r²SCAN predicts that the (1 1 0) facet of RhCo intermetallic (space group I41/amd) (6.4 Å film) has a D(E) averaged from about 0.2 eV below to about 0.2 eV above EF of 0.844 states/eV per atom, a near-EF spin polarization of -61.12 % and a maximum local spin moment of 2.290 Bohr magnetons.
GGA-PBEsol gives VPdAu intermetallic (space group I4mm) a D(E) averaged from about 0.2 eV below to about 0.2 eV above EF of 0.997 states/eV per atom, an average Fermi velocity of 3.370 10⁵ m/s, a VRH shear modulus G of 74.79 GPa, a VRH Young's modulus of 199.5 GPa, an elastic constant C11 of 324.3 GPa and an elastic constant C12 of 116.8 GPa.
r²SCAN+rVV10 gives Ru2Co2NiAl5 intermetallic (space group Amm2) a D(E) averaged from about 0.2 eV below to about 0.2 eV above EF of 0.260 states/eV per atom, a near-EF spin polarization of 9.46 % and a maximum local spin moment of 0.435 Bohr magnetons.
vdW-DF3-opt1 predicts that a D024 Pt3Ti(0001) slab (6.7 Å film) has a D(E) averaged from about 0.2 eV below to about 0.2 eV above EF of 0.698 states/eV per atom.
r²SCAN predicts that the (0 0 1) facet of NiCuTe (nickel copper telluride) (space group P4/nmm) (11.5 Å film) has a D(E) averaged from about 0.2 eV below to about 0.2 eV above EF of 0.600 states/eV per atom.
HSE12s predicts that the (1 0 0) facet of Mg4PtCu intermetallic (space group I422) (12.8 Å film) (remark: doubtful) has a D(E) averaged from about 0.2 eV below to about 0.2 eV above EF of 0.297 states/eV per atom.
GGA-PBEsol gives a slab model of the (100) surface of RhPt2Zn intermetallic (about 8 Å thick ({110} on the underlying tetragonal axes), with Ni for the outermost Pt) a D(E) averaged from about 0.2 eV below to about 0.2 eV above EF of 1.222 states/eV per atom.
WC predicts that the (10-11) facet of Ca4Pt3 intermetallic (space group R-3m) (8.3 Å film) has a D(E) averaged from about 0.2 eV below to about 0.2 eV above EF of 0.546 states/eV per atom.
vdW-DF2 gives a slab model of the (101) surface of NbIr intermetallic (about 9 Å thick, with Mn for the outermost Nb) a D(E) averaged from about 0.2 eV below to about 0.2 eV above EF of 0.866 states/eV per atom, a near-EF spin polarization of -7.42 % and a maximum local spin moment of 3.704 Bohr magnetons.
r²SCAN+D3(BJ) predicts that a nanosheet of TaSn2S6 (tantalum tin sulfide) (space group C2/m) (1 layer) has a D(E) averaged from about 0.2 eV below to about 0.2 eV above EF of 0.171 states/eV per atom.
HSE predicts that the (11-20) facet of AuAg3In intermetallic (space group R3m) (5.9 Å film) has a D(E) averaged from about 0.2 eV below to about 0.2 eV above EF of 0.288 states/eV per atom.
GGA-PBEsol gives the (100) surface of NbMo2Al8 (space group C2/m) (9.1 Å film) a D(E) averaged from about 0.2 eV below to about 0.2 eV above EF of 0.555 states/eV per atom.
LDA gives WPt3 intermetallic (space group P63/mmc) a D(E) averaged from about 0.2 eV below to about 0.2 eV above EF of 0.596 states/eV per atom.
r²SCAN predicts that the (10-11) facet of Ir3Sn4 intermetallic (space group R-3m) (3.6 Å film) has a D(E) averaged from about 0.2 eV below to about 0.2 eV above EF of 0.655 states/eV per atom.
LDA+U gives a slab model of the (11-20) surface of VGaO2 (vanadium gallium oxide) (about 8 Å thick (on the ordered crystal's own axes)) a D(E) averaged from about 0.2 eV below to about 0.2 eV above EF of 0.284 states/eV per atom.
r²SCAN predicts that an Au6GeBi2(0001) slab (space group P-3m1) (11.6 Å film) has a D(E) averaged from about 0.2 eV below to about 0.2 eV above EF of 0.360 states/eV per atom.
r²SCAN gives the (11-20) surface of Zr2GaN (space group R3m) (4.8 Å film) a D(E) averaged from about 0.2 eV below to about 0.2 eV above EF of 0.635 states/eV per atom.
HSE03 gives a slab model of the (001) surface of Ni2AuCu8 intermetallic (about 11 Å thick (on the ordered crystal's own axes), with Pt for the outermost Cu) a D(E) averaged from about 0.2 eV below to about 0.2 eV above EF of 0.276 states/eV per atom.
r²SCAN predicts that the (11-20) facet of SrNiCuSi (strontium nickel copper silicide) (space group R3m) (8.1 Å film) has a D(E) averaged from about 0.2 eV below to about 0.2 eV above EF of 0.545 states/eV per atom.
r²SCAN+SOC predicts that the (1 0 0) facet of Sr2InSn intermetallic (space group P21/m) (12.5 Å film) has a D(E) averaged from about 0.2 eV below to about 0.2 eV above EF of 0.606 states/eV per atom.
GGA-PBEsol predicts that the (0001) facet of Sc4Pd2Ag intermetallic (space group R-3m) (7.4 Å film) has a D(E) averaged from about 0.2 eV below to about 0.2 eV above EF of 0.843 states/eV per atom.
HSE gives a slab model of the (001) surface of YFe4Sn6 intermetallic (about 9 Å thick (on the ordered crystal's own axes), with Ge for the outermost Sn) a D(E) averaged from about 0.2 eV below to about 0.2 eV above EF of 0.255 states/eV per atom, a near-EF spin polarization of 14.51 % and a maximum local spin moment of 2.800 Bohr magnetons.
r²SCAN gives the (0 0 1) facet of HfCoAs (hafnium cobalt arsenide) (space group Pnma) (10.7 Å film) a D(E) averaged from about 0.2 eV below to about 0.2 eV above EF of 0.561 states/eV per atom.
LDA gives a slab model of the (001) surface of HfNb6Mo2 intermetallic (about 9 Å thick (on the ordered crystal's own axes), with Ta for the outermost Nb) a D(E) averaged from about 0.2 eV below to about 0.2 eV above EF of 1.009 states/eV per atom.